DFT results

a free-standing (111) film of 2 cation layers cut from cubic P-43m ZrO2, bare
functional: r2SCAN+rVV10
remark: not checked against measurements; the film left that phase as it relaxed, and what it became depends on the search
excess normal force per unit width per face along the 7.22 Å cell edge (positive in tension): 5.00 N/m
excess stress per surface transverse to the 7.22 Å cell edge (positive values tensile): 5.25 N/m
absolute excess shear stress per surface along the 7.22 Å lattice vector: 0.24 N/m